compound  space group  system  functional  remark  result
rhombohedral Ni1 Ru3 Sc2  #166  Mn replacing Sc, on 1 of 8 sublattice sites  hybrid DFT (HSE06)  -  density of states within about 0.4 eV of the Fermi level 0.426 states/eV per atom; spin polarisation near the Fermi level 1.55 %; net spin moment of the cell 4.941 μB; largest spin moment on one atom 4.495 μB
NbWTe4  P-3m1  neutral Nb vacancy, 48-atom cell  mBEEF  doubtful: the cells may differ in a second way, such as a distortion that only some of them made, so their differences needn't come from the stated change  density of states within about 0.4 eV of the Fermi level 0.416 states/eV per atom
orthorhombic Mo2 Nb2 Si10 Ta1  #69  -  r2SCAN+rVV10  -  density of states within about 0.4 eV of the Fermi level 0.262 states/eV per atom
rhombohedral Mo1 V7  #166  Fe replacing Mo, on 1 of 4 sublattice sites  hybrid DFT (HSE06)  -  density of states within about 0.4 eV of the Fermi level 0.926 states/eV per atom
Heusler Co₂MnGa  -  Re replacing Mn, doped with 25% rhenium  DFT (r2SCAN)  -  density of states within about 0.4 eV of the Fermi level 0.558 states/eV per atom; spin polarisation near the Fermi level 26.80 %; net spin moment of the cell 16.43 μB; largest spin moment on one atom 3.251 μB
tetragonal Al1 Ga2  #123  Ge replacing Ga, on 1 of 36 sublattice sites  r2SCAN+rVV10  -  density of states within about 0.4 eV of the Fermi level 0.353 states/eV per atom
hexagonal C2 Hf3 Si1  #194  Nb replacing Hf (3-fold site), on 1 of 18 sublattice sites  hybrid DFT (HSE06)  -  density of states within about 0.4 eV of the Fermi level 0.240 states/eV per atom
tetragonal In4 Mg4 Sn1  #139  neutral native Sn interstitial, 27 atoms/cell  hybrid DFT (HSE06)  -  density of states within about 0.4 eV of the Fermi level 0.342 states/eV per atom
tetragonal Al1 Mg1 Y2  #123  Ga replacing Al, on 1 of 8 sublattice sites  DFT-PBEsol  -  density of states within about 0.4 eV of the Fermi level 0.734 states/eV per atom
trigonal Cd1 Cu1 O4 Zn2  #156  F replacing O (next to 3 Cd and 1 Cu), doped with 25% fluorine  PBEsol+D3(BJ)  -  density of states within about 0.4 eV of the Fermi level 0.238 states/eV per atom; net spin moment of the cell 0.000 μB; largest spin moment on one atom 0.000 μB
tetragonal Cr2 Nb1 W1  #123  neutral Cr vacancy, 32 atoms/cell  DFT (r2SCAN)  -  density of states within about 0.4 eV of the Fermi level 0.705 states/eV per atom
Y6Se2S3  P-1  -  DFT (r2SCAN)  -  density of states within about 0.4 eV of the Fermi level 0.573 states/eV per atom